DFT results

K2YNb5O15 (P4/mbm)
functional: r²SCAN
volume: 13.4 Å³/atom

BaRhGa2 (Pmmn)
functional: r²SCAN
plasma frequency: 3.75 eV
rms Fermi velocity: 4.57 ×10⁵ m/s
resistivity times mean free path: 16.8 ×10⁻¹⁶ Ω m²
lowest plasma frequency: 2.07 eV
highest plasma frequency: 4.90 eV
resistivity times mean free path along best axis: 10.7 ×10⁻¹⁶ Ω m²